| Compound | Space group | Method | Result |
|---|---|---|---|
| Ti4MoAl | Cmmm | r2SCAN meta-GGA | logarithmic average phonon frequency ω_log in r2SCAN 18.2 meV; clean-limit London penetration depth (r2SCAN) 76 nm; clean-limit coherence length (r2SCAN) 204 nm; Fermi-surface variation of the superconducting energy gap Δ calculated with r2SCAN 37 %; λ⟨ω²⟩ (r2SCAN) 240 meV² |
| LaOsGe3 | I4mm | r2SCAN meta-GGA | logarithmic average phonon frequency ω_log in r2SCAN 14.4 meV; clean-limit London penetration depth (r2SCAN) 62 nm; clean-limit coherence length (r2SCAN) 2267 nm; λ⟨ω²⟩ 111 meV² |
| Ti4Be2ZnB4 | Cmmm | r2SCAN meta-GGA | logarithmic average phonon frequency ω_log in r2SCAN 33.1 meV; λ⟨ω²⟩ (r2SCAN) 519 meV² |
| Ti4SiC3 MAX phase | - | r2SCAN meta-GGA | logarithmic average phonon frequency ω_log in r2SCAN 30.2 meV; clean-limit London penetration depth (r2SCAN) 62 nm; clean-limit coherence length (r2SCAN) 193 nm; Fermi-surface variation of the superconducting energy gap Δ calculated with r2SCAN 84 %; λ⟨ω²⟩ (r2SCAN) 817 meV² |
| TmTa5B12 | R-3m | r2SCAN meta-GGA | logarithmic average phonon frequency ω_log in r2SCAN 25.7 meV; clean-limit London penetration depth (r2SCAN) 37 nm; clean-limit coherence length (r2SCAN) 155 nm; Fermi-surface variation of the superconducting energy gap Δ calculated with r2SCAN 38 %; λ⟨ω²⟩ (r2SCAN) 1279 meV² |
| CaNiCuP2 | P4/nmm | r2SCAN meta-GGA | logarithmic average phonon frequency ω_log in r2SCAN 18.6 meV; λ⟨ω²⟩ (r2SCAN) 158 meV² |
| Nb6GaGe | Pm-3 | r2SCAN meta-GGA | logarithmic average phonon frequency ω_log in r2SCAN 12.7 meV; clean-limit London penetration depth (r2SCAN) 93 nm; clean-limit coherence length (r2SCAN) 3 nm; Fermi-surface variation of the superconducting energy gap Δ calculated with r2SCAN 34 %; λ⟨ω²⟩ (r2SCAN) 591 meV² |
| In3S4 | Cmmm | r2SCAN meta-GGA | logarithmic average phonon frequency ω_log in r2SCAN 21.1 meV; clean-limit London penetration depth (r2SCAN) 56 nm; clean-limit coherence length (r2SCAN) 6440 nm; λ⟨ω²⟩ (r2SCAN) 198 meV² |
| ZrHgCd2 | P4/mmm | r2SCAN meta-GGA | logarithmic average phonon frequency ω_log in r2SCAN 9.9 meV; clean-limit London penetration depth (r2SCAN) 52 nm; clean-limit coherence length (r2SCAN) 1140 nm; λ⟨ω²⟩ (r2SCAN) 65 meV²; clean-limit depairing current density 3 MA/cm² |
| V4Be2C5 | P-3m1 | r2SCAN meta-GGA | logarithmic average phonon frequency ω_log in r2SCAN 29.3 meV; clean-limit London penetration depth (r2SCAN) 67 nm; clean-limit coherence length (r2SCAN) 89 nm; Fermi-surface variation of the superconducting energy gap Δ calculated with r2SCAN 57 %; λ⟨ω²⟩ (r2SCAN) 862 meV²; μ₀H_c(0 K) 43 mT |
| YSc2Se3 | P-3m1 | r2SCAN meta-GGA | logarithmic average phonon frequency ω_log in r2SCAN 9.8 meV; clean-limit London penetration depth (r2SCAN) 52 nm; clean-limit coherence length (r2SCAN) 43 nm; Fermi-surface variation of the superconducting energy gap Δ calculated with r2SCAN 58 %; λ⟨ω²⟩ (r2SCAN) 185 meV² |
| Ba3Ga2Ge4 | P-62m | r2SCAN meta-GGA | logarithmic average phonon frequency ω_log in r2SCAN 11.4 meV; clean-limit London penetration depth (r2SCAN) 83 nm; clean-limit coherence length (r2SCAN) 584 nm; λ⟨ω²⟩ (r2SCAN) 86 meV² |
| V5WSi2 | P-4m2 | r2SCAN meta-GGA | logarithmic average phonon frequency ω_log in r2SCAN 25.5 meV; clean-limit London penetration depth (r2SCAN) 95 nm; clean-limit coherence length (r2SCAN) 7 nm; Fermi-surface variation of the superconducting energy gap Δ calculated with r2SCAN 39 %; λ⟨ω²⟩ (r2SCAN) 748 meV² |
| Hf2Zr3Pt3 | P63/mcm | r2SCAN meta-GGA | logarithmic average phonon frequency ω_log in r2SCAN 9.7 meV; clean-limit London penetration depth (r2SCAN) 99 nm; clean-limit coherence length (r2SCAN) 51 nm; Fermi-surface variation of the superconducting energy gap Δ calculated with r2SCAN 49 %; λ⟨ω²⟩ (r2SCAN) 110 meV² |
| ZrPd2Be3 | P6/mmm | r2SCAN meta-GGA | logarithmic average phonon frequency ω_log in r2SCAN 18.2 meV; clean-limit London penetration depth (r2SCAN) 59 nm; clean-limit coherence length (r2SCAN) 10 nm; Fermi-surface variation of the superconducting energy gap Δ calculated with r2SCAN 79 %; λ⟨ω²⟩ (r2SCAN) 702 meV² |
| TmTa3B8 | P6/mmm | r2SCAN meta-GGA | logarithmic average phonon frequency ω_log in r2SCAN 32.6 meV; clean-limit London penetration depth (r2SCAN) 41 nm; clean-limit coherence length (r2SCAN) 838 nm; λ⟨ω²⟩ (r2SCAN) 1097 meV² |
| ScW2C3 | R-3m | r2SCAN meta-GGA | logarithmic average phonon frequency ω_log in r2SCAN 22.0 meV; clean-limit London penetration depth (r2SCAN) 73 nm; clean-limit coherence length (r2SCAN) 15 nm; Fermi-surface variation of the superconducting energy gap Δ calculated with r2SCAN 37 %; λ⟨ω²⟩ (r2SCAN) 1453 meV² |
| FeNiSi4 | P4/mmm | r2SCAN meta-GGA | logarithmic average phonon frequency ω_log in r2SCAN 25.1 meV; clean-limit London penetration depth (r2SCAN) 44 nm; clean-limit coherence length (r2SCAN) 737 nm; λ⟨ω²⟩ (r2SCAN) 435 meV²; clean-limit depairing current density 7 MA/cm² |
| NbMo3N | P4/nmm | r2SCAN meta-GGA | logarithmic average phonon frequency ω_log in r2SCAN 24.0 meV; clean-limit London penetration depth (r2SCAN) 51 nm; clean-limit coherence length (r2SCAN) 6509 nm; Fermi-surface variation of the superconducting energy gap Δ calculated with r2SCAN 403 %; λ⟨ω²⟩ (r2SCAN) 300 meV² |
| Zr5TiN6 | C2/m | r2SCAN meta-GGA | logarithmic average phonon frequency ω_log in r2SCAN 27.5 meV; λL (clean limit) 35 nm; clean-limit coherence length (r2SCAN) 42 nm; Fermi-surface variation of the superconducting energy gap Δ calculated with r2SCAN 37 %; λ⟨ω²⟩ (r2SCAN) 1160 meV² |
| Sr4Pt5Cd | C2/m | r2SCAN meta-GGA | logarithmic average phonon frequency ω_log in r2SCAN 8.0 meV; clean-limit London penetration depth (r2SCAN) 72 nm; clean-limit coherence length (r2SCAN) 658 nm; Fermi-surface variation of the superconducting energy gap Δ calculated with r2SCAN 107 %; λ⟨ω²⟩ (r2SCAN) 45 meV² |
| NbRuSn | F-43m | r2SCAN meta-GGA | logarithmic average phonon frequency ω_log in r2SCAN 12.5 meV; clean-limit London penetration depth (r2SCAN) 71 nm; clean-limit coherence length (r2SCAN) 8 nm; Fermi-surface variation of the superconducting energy gap Δ calculated with r2SCAN 11 %; λ⟨ω²⟩ (r2SCAN) 368 meV² |
| HfTiN2 | R-3m | r2SCAN meta-GGA | logarithmic average phonon frequency ω_log in r2SCAN 26.7 meV; clean-limit London penetration depth (r2SCAN) 37 nm; clean-limit coherence length (r2SCAN) 51 nm; Fermi-surface variation of the superconducting energy gap Δ calculated with r2SCAN 49 %; λ⟨ω²⟩ (r2SCAN) 1079 meV² |
| Nb3C2H | Immm | r2SCAN meta-GGA | logarithmic average phonon frequency ω_log in r2SCAN 29.4 meV; clean-limit London penetration depth (r2SCAN) 55 nm; clean-limit coherence length (r2SCAN) 3550 nm; λ⟨ω²⟩ (r2SCAN) 633 meV²; μ₀H_c(0 K) 1 mT |